First-principles data

[r²SCAN+rVV10] Ge(111), with one H on each top Ge atom, etch step (*Ge)Si(OH)3 + H2O(g) → *GeH + Si(OH)4(g) (H2O breaking the last Si-Ge back bond), 1.25 nm² cell: change in zero-point energy from the adsorbed reactant to the transition state = -0.01 eV, ZPE(TS) − ZPE(separated reactants) = 0.10 eV, zero-point contribution to the adsorption energy of the reactant = 0.11 eV, ZPE contribution to the overall reaction energy (reactants and products both separated) = 0.00 eV
[rev-vdW-DF2//r²SCAN+rVV10] α-cristobalite SiO2(101) surface with 4.9 single silanol groups/nm², reaction O-InMe2* + N2O → O-InMe(OMe)* + N2 (oxidant's insertion; following O-H* + InMe3 → O-InMe2* + CH4; the grafted In is bonded to one O and one OH of the surface), 1.63 nm² cell (remark: not checked against measurements): reactant E_ad (negative for exothermic adsorption) = -0.21 eV, E_rxn (non-interacting reactants to non-interacting products) = -2.45 eV, energy of the adsorbed products relative to the separated reactants, prior to desorption = -2.60 eV, energy change on desorption of the product molecule (adsorbed → gas) = 0.15 eV
[ωB97M-V//r²SCAN+rVV10] HBr adsorbed on monolayer MoSe2 (freestanding), coverage 0.66 per nm², intact (remark: not checked against measurements): adsorption energy (negative if bound) = -0.18 eV
[RPBE] isolated Re adatom on Ni(100) (remark: the same calculation in r2SCAN+rVV10 missed its lab check on barriers; the adatom is metastable, as it's lower once it enters or rearranges the surface): minimum activation energy for surface diffusion by hopping = 1.158 eV, activation energy for adatom exchange with a surface atom = 0.735 eV
[rev-vdW-DF2] AlCl3 on AlCl-precovered Ir(111) (4.8 AlCl/nm²), 1.03 nm² cell (remark: an adsorbed state may be short-lived): net Bader charge of the adsorbate = 0.05 e, ΔΦ (after minus before adsorption) = 0.45 eV, highest harmonic vibrational frequency of the adsorbate = 471 1/cm
[r²SCAN ΔSCF] alpha-gallium(III) nitride, interstitial beryllium neighboring scandium replacing gallium (Be_{i}–Sc_{Ga}), charge +2, atom: N with 1 Be at 1.63 Å, 3 Ga at 2.02 to 2.03 Å and 1 Sc at 2.16 Å, 1.6 Å from the defect (remark: such values missed their lab check): ΔE_B(N 1s) relative to the perfect crystal = 1.15 eV, N 1s initial-state CLS vs. defect-free bulk = 1.06 eV, core-hole screening component of the nitrogen 1s XPS chemical shift vs. the defect-free crystal = 0.09 eV
[rev-vdW-DF2] formation of SiH2I* and I* from SiH2I2* on the Ni/Si-terminated NiSi(111) slab with Ni preadsorbed at an areal density of 7.8 nm⁻², 1.16 nm² cell (remark: this method missed its lab check on clean surfaces' barriers; the path may rise further; only an estimate, as no saddle converged; further bonds break past the saddle): apparent activation energy relative to the gas-phase reactant = -3.69 eV
[HSE06 on r²SCAN geometries] amorphous 3:2:1 indium-gallium-zinc oxide, O atom (bonded to 3 In and 1 Zn; 3.31 Å from the defect) at interstitial H (charge -1; as H on metal; nearest metals In at 1.9 Å, In at 2.2 Å, In at 2.7 Å, In at 2.8 Å and Ga at 2.9 Å) (remark: such values missed their lab check; a learned potential made the glass; usually not the lowest form at this charge): ¹⁷O quadrupolar coupling constant C_Q = -1.98 MHz
[optB88-vdW//rev-vdW-DF2] the reaction RhCp(CO)2* → Rh(cyclo[CCHCHCHCH])(CO)2* + H* on Rh(100) (remark: the same calculation in rev-vdW-DF2 missed its lab check): apparent activation energy relative to the gas-phase reactant = -3.43 eV
[harmonic transition-state theory on r²SCAN+rVV10//rev-vdW-DF2] surface Ni(CO)4 splitting into Ni(CO)3 and CO, all adsorbed, on Al/Ni-terminated NiAl(110) precovered with 4.3 C2H5 per nm², 0.94 nm² cell (remark: the same calculation in rev-vdW-DF2 missed its lab check on clean surfaces' barriers; the layer rearranges into a higher form than its reference, and a lower one may exist; may be too fast, as any rise to the separated fragments isn't counted): lg(k_fwd/s⁻¹) at 200 °C = 11.3, lg(k_fwd/s⁻¹) at 300 °C = 11.5, lg(k_fwd/s⁻¹) at 400 °C = 11.6
[r²SCAN with half a core hole] amorphous oxide of In and Zn in the atomic ratio 1:1, O atom (of a hydroxyl; neighbours Zn at 2.07 Å (which has 4 O), Zn at 2.07 Å (4 O), Zn at 2.07 Å (4 O); H at 0.987 Å; 0.99 Å from the defect) at interstitial H (charge +1; as a hydroxyl; nearest metals Zn at 2.3 Å, Zn at 2.3 Å, Zn at 2.6 Å, Zn at 2.9 Å and In at 3.0 Å) (remark: such values missed their lab check; a learned potential made the glass): O K-edge NEXAFS onset shift referenced to the same atom without the defect = 1.97 eV, O K-edge XAS centroid shift vs. the same atom in the defect-free structure = 1.43 eV
[HSE06//r²SCAN+rVV10] fluorinated monoclinic HfO2 (001) slab, 7.6 bridging F per nm², 3.8 O per nm² replaced by 2 F each, removal of one surface atom as HfF4(g), 1.05 nm² cell (remark: not checked against measurements; an upper bound; the starting surface has a lower form): energy required for removal at the least strongly held site found, any ligands being taken from the surface = 3.50 eV